When the reaction Al(NH2)2* + F* → Al vacancy + AlF(NH2)2(g) at a top Al atom (originally bonded to 5 F) on α-AlF3(01-12) at its fivefold site (1.92 nm² cell) is calculated with rev-vdW-DF2//r2SCAN+rVV10 (remark: not checked against measurements), the ΔE_des of the etch product is 5.26 eV.

When the reaction Hf(NH3)* + 4 F* → Hf vacancy + HfF4(NH3)(g) at a top Hf atom (originally bonded to 6 F) on HfF4(100) (1.52 nm² cell) is calculated with rev-vdW-DF2//r2SCAN+rVV10 (remark: not checked against measurements), the ΔE_des of the etch product is 3.22 eV.

When the reaction Ni(py)* + 2 Cl* → Ni vacancy + NiCl2(py)(g) (py = pyridine) at a top Ni atom (originally bonded to 5 Cl) on NiCl2(10-14) (1.44 nm² cell) is calculated with r2SCAN+rVV10 (remark: not checked against measurements), the ΔE_des of the etch product is 3.38 eV.

We ran RPBE//r2SCAN+rVV10 on the reaction InCl2* + F* → In vacancy + InFCl2(g) at a top In atom (originally bonded to 3 O and 3 F) on bixbyite-structure In₂O₃(111) fluorinated to 3.4 F per nm² (1.78 nm² supercell) (remark: not checked against measurements; a state may be metastable) and found that its ΔE_des of the etch product is 3.02 eV.

When the reaction Zr(OCH3)* + 3 F* → ZrF3(OCH3)(g) at the added Zr atom (originally bonded to 6 F) on β-ZrF₄(100) with one additional formula unit of ZrF₄ (1.54 nm² supercell) is calculated with rev-vdW-DF2//r2SCAN+rVV10 (remark: not checked against measurements; a state may be metastable), the ΔE_des of the etch product is 1.64 eV.

When the reaction Al(HCOO)* + 2 F* → Al vacancy + AlF2(HCOO)(g) at a top Al atom (originally bonded to 2 O and 2 F) on a-Al₂O₃ surface, F surface density 7.2 nm⁻² (1.11 nm² supercell) is calculated with ωB97M-V//r2SCAN+rVV10 (remark: not checked against measurements; one patch of a glass that a learned potential made; the surface is metastable, as it has a lower form), the ΔE_des of the etch product is 3.11 eV.

We ran ωB97M-V//r2SCAN+rVV10 on the reaction Hf(Me2amd)* + 3 F* → Hf vacancy + HfF3(Me2amd)(g) (Me2amd = N,N'-dimethylacetamidinate) at a top Hf atom (originally bonded to already come out onto the surface, 6.3 Å from its site, and has 6 F) on fluorinated m-HfO₂(1̄11), F areal density 18.3 × 10¹⁴ cm⁻² (rebuilt surface structure, A_cell = 1.31 nm²) (remark: not checked against measurements; the surface has many rebuilt forms, and lower ones may exist; the surface is metastable, as it has a lower form) and found that its ΔE_des of the etch product is 3.11 eV.

When the reaction Hf(hfac)4* → Hf vacancy + Hf(hfac)4(g) at a top Hf atom (originally bonded to 6 F) on (100) HfF₄ (1.52 nm² supercell) is calculated with r2SCAN+rVV10 (remark: not checked against measurements; a state may be metastable; crowded by its periodic images), the ΔE_des of the etch product is 1.72 eV.

We ran r2SCAN+rVV10 on the reaction ZnCl2(PMe3)2* + 2 H* (on O) → Zn vacancy holding 2 H + ZnCl2(PMe3)2(g) at a top Zn atom (originally bonded to 3 O) on clean (101̄0) facet of wurtzite-structure ZnO (1.34 nm² supercell) (remark: not checked against measurements; a state may be metastable) and found that its ΔE_des of the etch product is 3.59 eV.

When the reaction Ga(py)* + 3 F* → Ga vacancy + GaF3(py)(g) (py = pyridine) at a top Ga atom (originally bonded to 3 F and 2 O) on fluorinated β-Ga2O3(010), with 11.6 F per nm² (1.37 nm² cell) is calculated with RPBE//r2SCAN+rVV10 (remark: not checked against measurements; the surface is metastable, as it has a lower form), the ΔE_des of the etch product is 1.92 eV.

We ran rev-vdW-DF2//r2SCAN+rVV10 on the reaction Zn(CH3)* + F* → Zn vacancy + ZnF(CH3)(g) at a top Zn atom (originally bonded to 5 F) on (110) ZnF₂ (1.65 nm² supercell) (remark: not checked against measurements) and found that its ΔE_des of the etch product is 1.91 eV.

When the reaction La(Me2amd)3* → La vacancy + La(Me2amd)3(g) (Me2amd = N,N'-dimethylacetamidinate) at a top La atom (originally bonded to 9 F) on (0001) LaF₃ (1.33 nm² supercell) is calculated with rev-vdW-DF2//r2SCAN+rVV10 (remark: not checked against measurements; a state may be metastable; crowded by its periodic images), the ΔE_des of the etch product is 3.32 eV.

When the reaction Y* + 3 F* → Y vacancy + YF3(g) at a top Y atom (originally bonded to 8 F) on YF3(010) (1.66 nm² cell) is calculated with ωB97M-V//r2SCAN+rVV10 (remark: not checked against measurements), the ΔE_des of the etch product is 6.66 eV.